Calculations on a Ga atom (bonded to 4 O; 2.87 Å from the defect) at interstitial H (charge +1; as a hydroxyl; nearest metals Ga at 2.4 Å, In at 2.4 Å, Zn at 2.5 Å, Ga at 2.6 Å and Ga at 2.9 Å) in amorphous In-Ga-Zn oxide (In:Ga:Zn = 2:3:1) with HSE06 on r2SCAN geometries (remark: such values missed their lab check; a learned potential made the glass) yield a quadrupole coupling C_Q of ⁷¹Ga of -21.9 MHz. Calculations on a silicon interstitial in Rh2Si (rhodium silicide) (Pnma, orthorhombic) with DFT (r2SCAN) (remark: not checked against measurements) yield a migration volume (along b) of -0.3 Å³, a Vineyard attempt frequency (along b) of 0.74 THz and a magnitude of the saddle's imaginary frequency (along b) of 1.4 THz. Calculations on heavily bromine-doped ZnO (P63mc, 6.25% of the oxygen replaced, 2.6×10²¹ dopant atoms/cm³) (periodic array of neutral dopants, at the undoped r2SCAN lattice, no spin-orbit coupling) with HSE06 on r2SCAN geometries (remark: not checked against measurements) yield a Fermi level above the conduction band edge (undoped host with as many electrons in rigid bands) of 1.760 eV and a density of states at the Fermi level (undoped host with as many electrons in rigid bands) of 3.1e+21 per eV per cm³. Calculations on Si-doped monoclinic ZrO2 (P21/c) with 18.8% of cation sites substituted (stress-free, one quasi-random Zr26Si6O64 cell) with r2SCAN+rVV10 (remark: not checked against measurements; the monoclinic phase is strongly distorted; a more distorted form of the stress-free monoclinic phase is lower) yield a mean optical permittivity of 4.64. With hybrid DFT (HSE06), we obtain for gold substituting for hafnium in ordered Hf0.5Zr0.5O2 (Pc, monoclinic) (an ordered alloy, in its lowest form at each charge) (remark: not checked against measurements) a change in formation energy at a hydrostatic volume change of -1.5% (charge +1, Fermi level at the valence band top) of 60 meV, a change in formation energy at a hydrostatic volume change of +1.5% (charge +1, Fermi level at the valence band top) of -80 meV, a change in formation energy at -2% biaxial strain in the (001) plane (charge +1, Fermi level at the valence band top) of 86 meV, a change in formation energy at +2% biaxial strain in the (001) plane (charge +1, Fermi level at the valence band top) of -214 meV, a change in formation energy at -1% strain under uniaxial stress along [100] (charge +1, Fermi level at the valence band top) of 80 meV and a change in formation energy at +1% strain under uniaxial stress along [100] (charge +1, Fermi level at the valence band top) of -94 meV. With HSE06-D3(BJ)//r2SCAN+rVV10 with a CCSD(T) cluster correction, we obtain for the reaction N-SiH2I* + H → N-SiH2* + HI (ligand's removal by a hydrogen atom; following N-H* + SiH2I2 → N-SiH2I* + HI; the grafted Si is bonded to one NH of the surface) on (0001)-oriented beta-Si3N4 with surface concentrations of 6.0 NH2/nm2 and 6.0 NH/nm2 (1.50 nm² cell) (remark: not checked against measurements; the saddle may be that of another motion) an activation barrier (from the adsorbed state) of 0.13 eV, a transition-state energy (relative to the separated reactants) of 0.08 eV, a reverse barrier (from the adsorbed products) of 0.07 eV and an overall barrier (largest rise from any state to a later one, desorption included) of 0.40 eV. With RPBE ΔSCF on r2SCAN+rVV10 geometries, we obtain for an F atom (in F4Mo; bonded to Mo; one of 3 alike) of reacted MoF6 (split into F4Mo (on Mo and O) and 2 × F (on Mo)) on p(2×1)-O/Mo(110) (0.5 ML, threefold hollow) (coverage 0.89 per nm²) (remark: its lab check passed, but had no case like this; other products may be lower) a core-level F 1s binding energy (from the Fermi level, calibrated to one measured line) of 683.78 eV. Calculations on the step in which adsorbed IrCl(CO)3 and adsorbed O react to give adsorbed IrCl(CO)2 and adsorbed CO2 on Ir(111) with rev-vdW-DF2 (remark: this method puts whole depositions too far uphill) yield a reaction energy (each species adsorbed separately) of 0.21 eV. Calculations on the polar Pca2₁ phase of HfO2 with 3.12 cat.% Ta and N on 1.56% of anion sites (stress-free, one quasi-random Hf31TaO63N cell, uniform polarization reversal through the tetragonal structure) with DFT-PBEsol (remark: the same calculation in r2SCAN+rVV10 missed its lab check; real films switch at far lower fields) yield an intrinsic coercive field from the path's steepest slope (forward) of 18.7 MV/cm and an intrinsic coercive field from the path's steepest slope (backward) of 19.2 MV/cm. With HSE06 ΔSCF, we obtain for a Si atom (bonded to 1 O at 1.65 Å, 1 N at 1.79 Å and 2 Si at 2.35 to 2.37 Å; 0.4 Å into the Si from the interface) in a stack of nitrided SiO2 film on the Si(001) substrate (remark: atoms' shifts narrowly missed their lab check; one small model of the interface; the frozen core made Si's shifts 12% too large in test molecules) a core-level Si 2p binding-energy shift (relative to the mean line inside the Si) of 1.80 eV. With HSE06-D3(BJ)//r2SCAN+rVV10, we obtain for the etch step (*Ge)(*Si)(*SiH)SiH + HCl(g) → (*Si)(*SiH)SiHCl + *GeH (HCl breaking the Si-Ge back bond; Ge in place of one of the site's Si neighbours) on Si(100)-(2×1) passivated with one H per dimer atom (two per dimer) (1.18 nm² cell) (remark: not checked against measurements) an adsorption energy before reaction (negative if bound) of -0.23 eV and a reaction energy (from the separated reactants to the product) of -0.06 eV. Calculations on SiCl2F/NiSi(111) with mixed Ni/Si termination with rev-vdW-DF2 yield a shortest bond from adsorbate Si to surface Si of 2.35 Å, a F-Si bond length within the adsorbate of 1.61 Å and a longest Si-Cl bond length within the adsorbate of 2.07 Å. With ωB97M-V//ωB97X-D3(BJ), we obtain for the gas-phase dissociation Nb(NMe2)4⁺ → Nb(NMe2)3 + NMe2⁺ (remark: not checked against measurements; a ground state's spin is unsure; the ion is taken intact, though it has a lower isomer) a dissociation energy at 0 K of 7.41 eV. Calculations on an In atom (bonded to 6 O at 2.09 to 2.29 Å) in InGaZnO4 in a low-density amorphous state at 5.53 g/cm³ (defect-free, quenched sample 3) with HSE06 on r2SCAN geometries (remark: such values missed their lab check, which had only other elements; a learned potential made the glass) yield a quadrupole coupling C_Q of ¹¹⁵In of -242 MHz. With r2SCAN-D4//ωB97X-D3(BJ), we obtain for gaseous Rh(hfac) (name: (hexafluoroacetylacetonato)rhodium) (remark: not checked against measurements; a ground state's spin is unsure) a vertical ionization energy of 8.30 eV, an adiabatic ionization energy of 7.82 eV, a vertical electron affinity of 1.75 eV and an adiabatic electron affinity of 1.99 eV. Calculations on an ordered monolayer of the phosphonic acid C18H39O3P (R-PO(OH)2 → RPO3H* + H*, R = octadecyl, H* on a surface anion) on clean α-Al2O3(0001) surface (3.41 molecules per nm², 2 per cell) with rev-vdW-DF2 (remark: protons moved, so the layer isn't quite the equation's product; includes a rearrangement of the surface) yield a number of gauche bonds in the tails of 0 per cell, a mean number of bonds to the surface of 2 per molecule and a mean bond length from the molecule's O to the surface's Al of 1.80 Å.